crystal; functional; log10 threshold voltage drift (mV)
threefold F in HfO2, 2 nm on 1.205 nm of SiO2 with a dipole of +0.4 V; HSE06 trap levels in multiphonon rate equations with Poisson's equation; -0.817